Simulation summary

When B1 CeS is calculated with PBEsol, the C44 is 28.72 GPa, the Poisson's ratio νH in the Hill approximation is 0.267, the polycrystalline longitudinal sound velocity is 5.163 km/s, the vt (polycrystal) is 2.909 km/s and the Debye temperature from elastic wave velocities is 344.3 K.

When Hg₂Zn₅S₅Se₂ in R3m, rhombohedral is calculated with Stillinger-Weber (force field), the C44 is 25.90 GPa, the Poisson's ratio νH in the Hill approximation is 0.339, the polycrystalline longitudinal sound velocity is 4.618 km/s, the vt (polycrystal) is 2.278 km/s and the Debye temperature from elastic wave velocities is 271.1 K.

We ran PET-OMat-S (machine-learned potential) on CsNa2P in R-3m and found that its C44 is 3.98 GPa, its Poisson's ratio νH in the Hill approximation is 0.237, its polycrystalline longitudinal sound velocity is 3.030 km/s, its vt (polycrystal) is 1.780 km/s and its Debye temperature from elastic wave velocities is 181.6 K.

We ran PET-OMat-S (machine-learned potential) on TaZn₃ in P6̄m2, hexagonal and found that its C44 is 52.04 GPa, its Poisson's ratio νH in the Hill approximation is 0.421, its polycrystalline longitudinal sound velocity is 3.517 km/s, its vt (polycrystal) is 1.300 km/s and its Debye temperature from elastic wave velocities is 174.5 K.